DFT results

- TaMo3 (C2/m), (100) surface, 7.9 Å film: DFT (r2SCAN) nearest-neighbor distance averaged over all atoms 2.581 Å, slab thickness d between the centres of the outermost atoms 6.256 Å, separation of the closest pair of atoms 2.433 Å
- strontium copper arsenide (SrCu2As2) (P4/nmm), (100) face, 6.4-Å-thick slab: DFT (r2SCAN) nearest-neighbor distance averaged over all atoms 2.594 Å, slab thickness d between the centres of the outermost atoms 4.603 Å, separation of the closest pair of atoms 2.416 Å
- lithium platinum oxide (Li2PtO3) (C2/m), (010) face, 9.0-Å-thick slab: DFT (r2SCAN) nearest-neighbor distance averaged over all atoms 1.979 Å, slab thickness d between the centres of the outermost atoms 7.844 Å, separation of the closest pair of atoms 1.847 Å
- Ta2PtPd4 (C2/m), (100) surface, 8.9 Å film: DFT (r2SCAN) nearest-neighbor distance averaged over all atoms 2.662 Å, slab thickness d between the centres of the outermost atoms 8.027 Å, separation of the closest pair of atoms 2.602 Å
- LaRhGa intermetallic (P4/nmm), (100) face, 6.4-Å-thick slab: DFT (r2SCAN) nearest-neighbor distance averaged over all atoms 2.656 Å, slab thickness d between the centres of the outermost atoms 4.667 Å, separation of the closest pair of atoms 2.515 Å
- α-cristobalite GeO2 (P41212), (101) surface, 12.3 Å film: hybrid DFT (HSE06) nearest-neighbor distance averaged over all atoms 1.755 Å, slab thickness d between the centres of the outermost atoms 9.049 Å, separation of the closest pair of atoms 1.724 Å
- TiAu2Al, (110) film, about 9 Å thick, with Ga for the outermost Al: DFT-PBEsol nearest-neighbor distance averaged over all atoms 2.697 Å, thickness excluding van der Waals radii 7.165 Å, minimum distance d_min from a substitution site to any atom in the rest of the slab 2.760 Å
- tantalum niobium oxide (TaNb2O6) (P42/mnm), (001) face, 8.7-Å-thick slab: DFT (r2SCAN) nearest-neighbor distance averaged over all atoms 1.980 Å, slab thickness d between the centres of the outermost atoms 7.279 Å, separation of the closest pair of atoms 1.934 Å
- theta-TaN (11-20) surface, 5.9-Å-thick slab: DFT (r2SCAN) nearest-neighbor distance averaged over all atoms 2.111 Å, slab thickness d between the centres of the outermost atoms 4.198 Å, separation of the closest pair of atoms 2.052 Å
- Li2NiIn intermetallic (F-43m), (110) face, 6.5-Å-thick slab: DFT (r2SCAN) nearest-neighbor distance averaged over all atoms 2.561 Å, slab thickness d between the centres of the outermost atoms 4.699 Å, separation of the closest pair of atoms 2.404 Å
- yttrium scandium indium nitride (YSc2InN4) (Imma), (110) face, 11.5-Å-thick slab: DFT (r2SCAN) nearest-neighbor distance averaged over all atoms 2.254 Å, slab thickness d between the centres of the outermost atoms 9.498 Å, separation of the closest pair of atoms 2.151 Å
- InGa2BAs4 (11-20) surface (R3m), 9.8-Å-thick slab: DFT (r2SCAN) nearest-neighbor distance averaged over all atoms 2.312 Å, slab thickness d between the centres of the outermost atoms 8.807 Å, separation of the closest pair of atoms 2.032 Å
- CaScB4 (P6/mmm), (11-20) surface, 7.9 Å film: DFT (r2SCAN) nearest-neighbor distance averaged over all atoms 1.992 Å, slab thickness d between the centres of the outermost atoms 7.102 Å, separation of the closest pair of atoms 1.594 Å
- La4YSn3 intermetallic (I4/mcm), (101) face, 11.1-Å-thick slab: DFT (r2SCAN) nearest-neighbor distance averaged over all atoms 3.207 Å, slab thickness d between the centres of the outermost atoms 9.737 Å, separation of the closest pair of atoms 3.043 Å
- CaNiGa4 intermetallic (Pmma), (001) face, 13.6-Å-thick slab: DFT (r2SCAN) nearest-neighbor distance averaged over all atoms 2.541 Å, slab thickness d between the centres of the outermost atoms 12.18 Å, separation of the closest pair of atoms 2.280 Å
- Sc3Zr (P4/mmm), (110) surface, 6.8 Å film: DFT (r2SCAN) nearest-neighbor distance averaged over all atoms 3.077 Å, slab thickness d between the centres of the outermost atoms 4.501 Å, separation of the closest pair of atoms 2.997 Å
- lithium chloride (LiCl) (P63/mmc), (11-20) face, 10.6-Å-thick slab: hybrid DFT (HSE06) nearest-neighbor distance averaged over all atoms 2.372 Å, slab thickness d between the centres of the outermost atoms 10.79 Å, separation of the closest pair of atoms 2.370 Å
- PtNi6Zn2 intermetallic (C2/m), (100) face, 11.3-Å-thick slab: DFT (r2SCAN) nearest-neighbor distance averaged over all atoms 2.443 Å, slab thickness d between the centres of the outermost atoms 10.14 Å, separation of the closest pair of atoms 2.333 Å
- NbW3Mo8 intermetallic (Cmmm), (010) face, 14.1-Å-thick slab: DFT (r2SCAN) nearest-neighbor distance averaged over all atoms 2.641 Å, slab thickness d between the centres of the outermost atoms 12.54 Å, separation of the closest pair of atoms 2.444 Å
- indium tin iodide (InSnI3) (C2/m), (001) face, 11.6-Å-thick slab: hybrid DFT (HSE06) nearest-neighbor distance averaged over all atoms 3.097 Å, slab thickness d between the centres of the outermost atoms 9.302 Å, separation of the closest pair of atoms 2.887 Å
- iridium antimonide (IrSb2) (P21/c), (001) face, 12.2-Å-thick slab: DFT (r2SCAN) nearest-neighbor distance averaged over all atoms 2.582 Å, slab thickness d between the centres of the outermost atoms 10.22 Å, separation of the closest pair of atoms 2.520 Å
- SrAu2Zn2 intermetallic (P4/nmm), (100) face, 9.0-Å-thick slab: DFT (r2SCAN) nearest-neighbor distance averaged over all atoms 2.714 Å, slab thickness d between the centres of the outermost atoms 7.050 Å, separation of the closest pair of atoms 2.515 Å
- gold bismuth telluride (AuBiTe), (001)-cut slab, approximately 10 Å thick, indexed in the ordered unit cell, with In on the outermost Bi sites: DFT-PBEsol nearest-neighbor distance averaged over all atoms 2.742 Å, thickness excluding van der Waals radii 8.666 Å, minimum distance d_min from a substitution site to any atom in the rest of the slab 2.653 Å
- Ir2Ni8Zn intermetallic (C2/m), (100) face, 12.2-Å-thick slab: DFT (r2SCAN) nearest-neighbor distance averaged over all atoms 2.459 Å, slab thickness d between the centres of the outermost atoms 11.51 Å, separation of the closest pair of atoms 2.416 Å